Computed values

With DFT-PBEsol, we obtain for rhombohedral Ni4Sn2YZn(11-20) surface (space group R-3m) (6.3 Å film) a surface energy of 1.46 J/m2.

With optB86b-vdW, we obtain for monoclinic CASN(100) surface (space group P21) (14.7 Å film) (remark: doubtful: it includes the strain energy of another functional's geometry) a surface energy of 1.73 J/m2.

Calculations on the (001) surface of Sc3Zr2Co2 (space group C2/m) (14.9 Å film) with hybrid DFT (HSE06) (remark: doubtful: it includes the strain energy of another functional's geometry) yield a surface energy of 1.60 J/m2.

With DFT-PBEsol, we obtain for tetragonal MgSc4Y5(110) surface (space group P4/mmm) (4.9 Å film) a surface energy of 1.05 J/m2.

With hybrid DFT (HSE06), we obtain for monoclinic Ge2Pt4Sr3(110) surface (space group C2/m) (7.9 Å film) (remark: doubtful: it includes the strain energy of another functional's geometry) a surface energy of 0.90 J/m2.

With DFT (r2SCAN), we obtain for rhombohedral Pd4ScSn2Y(11-20) surface (space group R-3m) (6.9 Å film) a surface energy of 1.17 J/m2.

Calculations on orthorhombic Ba3Ga2Ge2(010) surface (space group Immm) (12.4 Å film) with hybrid DFT (HSE06) (remark: doubtful: it includes the strain energy of another functional's geometry) yield a surface energy of 0.82 J/m2.

With MS0, we obtain for the (110) surface of NbMoPd4 (space group Pmmm) (9.0 Å film) (remark: doubtful: it includes the strain energy of another functional's geometry) a surface energy of 2.03 J/m2.

Calculations on monoclinic NiTi(001) surface (4.6 Å film) with DFT-PBEsol yield a surface energy of 1.96 J/m2.

Calculations on the (001) surface of Ag3Te2 (space group P-421m) (10.2 Å film) with BEEF-vdW (remark: doubtful: it includes the strain energy of another functional's geometry) yield a surface energy of 0.24 J/m2.

Calculations on orthorhombic IrY3(010) surface (space group Pnma) (9.2 Å film) with r2SCAN+SOC (remark: doubtful: it includes the strain energy of another functional's geometry) yield a surface energy of 1.02 J/m2.

Calculations on tetragonal AgCl2Cs(001) surface (9.7 Å film) with hybrid DFT (HSE06) yield a surface energy of 0.08 J/m2.

Calculations on orthorhombic ordered Ga0.5Al0.5Sb(100) surface (space group Pmn21) (8.7 Å film) with hybrid DFT (HSE06) yield a surface energy of 0.51 J/m2.

Calculations on the (11-20) surface of CaAg2S2 (space group P-3m1) (6.2 Å film) with r2SCAN+SOC (remark: doubtful: it includes the strain energy of another functional's geometry) yield a surface energy of 0.72 J/m2.

With DFT (r2SCAN), we obtain for the (010) surface of Ga3BNAs3 (space group Cm) (5.5 Å film) a surface energy of 0.47 J/m2.

Calculations on rhombohedral ordered Ga0.75Al0.25P0.5Sb0.5(11-20) surface (space group R3m) (4.1 Å film) with DFT-PBEsol yield a surface energy of 0.48 J/m2.

Calculations on the (10-10) surface of TaCrAlC (space group P63mc) (7.7 Å film) with hybrid DFT (HSE06) (remark: doubtful: it includes the strain energy of another functional's geometry) yield a surface energy of 1.88 J/m2.

With DFT (LDA), we obtain for rhombohedral cadmium sulphide(11-20) surface (space group R3m) (8.2 Å film) (remark: doubtful: it includes the strain energy of another functional's geometry) a surface energy of 0.50 J/m2.

Calculations on the (001) surface of IrInO4 (space group P21/c) (7.8 Å film) with DFT-PBEsol yield a surface energy of 1.47 J/m2.

With DFT-PBEsol, we obtain for rhombohedral Co3FeNi4(11-20) surface (space group R3m) (3.7 Å film) a surface energy of 2.76 J/m2.

Calculations on orthorhombic NiPd2(010) surface (space group Immm) (9.2 Å film) with hybrid DFT (HSE06) (remark: doubtful: it includes the strain energy of another functional's geometry) yield a surface energy of 1.36 J/m2.

Calculations on monoclinic ClN2Sr2(010) surface (space group C2/c) (8.1 Å film) with PET-OMat-S (machine-learned potential) yield a surface energy of 0.55 J/m2.

With PET-OMat-S (machine-learned potential), we obtain for the (11-20) surface of MgAu2ZnAl (space group P3m1) (4.4 Å film) a surface energy of 0.77 J/m2.

With hybrid DFT (HSE06), we obtain for monoclinic LAO(010) surface (space group C2/c) (9.8 Å film) (remark: doubtful: it includes the strain energy of another functional's geometry) a surface energy of 1.08 J/m2.

Calculations on tetragonal BiO2Sc2(101) surface (space group I4/mmm) (3.5 Å film) with HSE12 (remark: doubtful: it includes the strain energy of another functional's geometry) yield a surface energy of 0.82 J/m2.

With DFT-PBEsol, we obtain for rhombohedral Al5IrNi2Rh2(11-20) surface (space group R3m) (8.3 Å film) a surface energy of 1.88 J/m2.

With DFT (LDA), we obtain for the (100) surface of CdHg2ZnS4 (space group I-42m) (5.7 Å film) (remark: doubtful: it includes the strain energy of another functional's geometry) a surface energy of 0.91 J/m2.

With PET-OMat-S (machine-learned potential), we obtain for trigonal ordered ZrNi2In0.5Ga0.5(10-10) surface (space group P-3m1) (3.6 Å film) a surface energy of 2.11 J/m2.

With optB86b-vdW, we obtain for monoclinic Cu4La3Ru2(110) surface (space group C2/m) (7.8 Å film) (remark: doubtful: it includes the strain energy of another functional's geometry) a surface energy of 1.31 J/m2.

With DFT-PBEsol, we obtain for the (100) surface of CaMg2Cu2 (space group I4/mmm) (6.2 Å film) a surface energy of 0.89 J/m2.

Calculations on orthorhombic CuTi5(100) surface (space group Cmmm) (4.0 Å film) with optB88-vdW (remark: doubtful: it includes the strain energy of another functional's geometry) yield a surface energy of 1.74 J/m2.

With HSEsol, we obtain for orthorhombic In2Sn5(100) surface (space group Immm) (8.4 Å film) (remark: doubtful: it includes the strain energy of another functional's geometry) a surface energy of 0.44 J/m2.